Simulation summary

[HSE06] monoclinic HfO2 [P21/c], In on Hf's site next to a vacancy of O, on the O site with 3 Hf neighbours at a mean 2.08 Å, net spin 1 μB at charge +2 and 0 μB at charge +1 (remark: the host also self-traps holes; such energies were too low in their lab check): vertical photoionisation energy for hole release from charge state +2 = 1.60 eV
[DD-r2SCAN] alpha-quartz SiO2 [#154], complex formed by As incorporated on the Si sublattice and a H interstitial, net spin 0 μB at charge 0 and 1 μB at charge -1 (remark: it has rearranged away from the named sites; one charge is never the lowest (negative U); such values missed their lab check): vertical optical ionization energy, electron to the conduction band, initial charge state -1 = 4.68 eV, classical (Franck-Condon) emission energy for radiative hole capture at charge -1 = 5.90 eV
[HSE06] wurtzite AlN [P63mc], vacancy of N, net spin 1 μB at charge 0 and 0 μB at charge -1 (remark: the spin is unsure; such energies were too low in their lab check): vertical optical ionization energy, electron to the conduction band, initial charge state -1 = 1.67 eV, classical (Franck-Condon) emission energy for radiative hole capture at charge -1 = 3.93 eV, vertical photoionisation energy for hole release from charge state 0 = 5.58 eV
[r2SCAN] monoclinic Ga2O3, C interstitial, net spin 1 μB at charge +1 and 0 μB at charge 0, in a metastable form at charge +1 (remark: one charge is never the lowest (negative U); such energies were too low in their lab check): vertical optical ionization energy, electron to the conduction band, initial charge state 0 = 2.05 eV